Calculated properties

hybrid DFT (HSE06) predicts that an iron-on-hafnium substitution (Fe_Hf) in ordered Hf0.5Zr0.5O2 (space group Pc) (polar orthorhombic phase, Hf and Zr in alternate (001) planes, charge -1, spin 5/2, about C1 symmetry, nucleus: O with 2 Zr at 2.10 to 2.23 Å, 1 Fe at 2.17 Å and 1 Hf at 2.24 Å, 2.17 Å from the atom with the most spin) has a ¹⁷O HFC principal value A_ii (lowest in magnitude) of -5.59 MHz, a principal component of A(¹⁷O) with the second-largest magnitude of -6.15 MHz, an oxygen-17 hyperfine interaction tensor eigenvalue farthest from zero of -13.8 MHz and a core correction A_1c to the ¹⁷O Fermi-contact hyperfine coupling of 2.07 MHz.